{"formula": "Ga3Al5N8", "sg": "Pm, No. 6", "case": "Pm configuration, 58% heteroatomic pairs", "xc": "SevenNet-0+D3(BJ) (machine-learned potential)", "E − E(Pm order, 50% unlike pairs) [meV atom⁻¹]": -2.672}